Calculated properties

- clean Ir(111) surface, surface Ir atom (bonded to 9 Ir, and to Cl and Nb of the adsorbate; 0.1 Å above the adsorbate-free surface's top heavy atom; one of 2 alike) beside intact adsorbed NbCl5, surface coverage 0.98 nm⁻²: r2SCAN+rVV10 length of the shortest iridium–iridium bond 2.69 Å, longest Ir-Ir bond distance 2.81 Å, length of the Ir-Cl bond to the adsorbed species 2.42 Å, length of the Ir-Nb bond to the adsorbed species 2.93 Å